Simulation summary

Ta2VC3 [Immm], (001) surface, 4.6 Å film | DFT-PBE | work function: 4.27 eV
Al2InN3 [P-3m1], (10-10) surface, 5.2 Å film | PBE+D3(BJ) | work function: 3.83 eV